Calculations on Sr<sub>2</sub>NiScPO<sub>3</sub> [No. 129] with DFT (r2SCAN) yield an interband ε2 (3 eV) of 2.1 and an interband ε2 (5 eV) of 2.4.